Simulation summary

Ni5Pd4 [I4/mmm]; Meep, on r2SCAN; image contrast of the mask's dense lines: 93.8 %; mask-induced best-focus difference between two pitches: 13.3 nm
Sc4AgZn3 [R-3m]; Meep, on r2SCAN; image contrast of the mask's dense lines: 91.4 %; mask-induced best-focus difference between two pitches: 10.8 nm
Fe8Co2Ga [C2/m]; Meep, on r2SCAN; image contrast of the mask's dense lines: 95.6 %; mask-induced best-focus difference between two pitches: 9.4 nm
MnCo2In2 [Immm]; Meep, on r2SCAN; image contrast of the mask's dense lines: 92.4 %; mask-induced best-focus difference between two pitches: 10.6 nm
MoFe2B4 [Immm]; Meep, on r2SCAN; image contrast of the mask's dense lines: 96.9 %; mask-induced best-focus difference between two pitches: 5.5 nm
Bi3Se2S2 [C2/m]; Meep, on r2SCAN; image contrast of the mask's dense lines: 93.5 %; mask-induced best-focus difference between two pitches: 14.8 nm
Ni3Al7 [Im-3m]; Meep, on r2SCAN; image contrast of the mask's dense lines: 91.7 %; mask-induced best-focus difference between two pitches: 14.6 nm
CaPd3O4 [Pm-3n]; Meep, on r2SCAN; image contrast of the mask's dense lines: 99.2 %; mask-induced best-focus difference between two pitches: 6.4 nm